First-principles data

When gaseous PtCl2(cod)⁺ (doublet, cation of: dichloro(1,5-cyclooctadiene)platinum) is calculated with ωB97X-D3(BJ), the Hirshfeld charge on the Pt atom is 0.44 e, the Hirshfeld charge on each Cl atom is 0.00 e, the Hirshfeld charge on the 1,5-cyclooctadiene ligand is 0.57 e, the Hirshfeld spin population on the Pt atom is 0.00, the Hirshfeld spin population on each Cl atom is 0.49 and the Hirshfeld spin population on the 1,5-cyclooctadiene ligand is 0.02.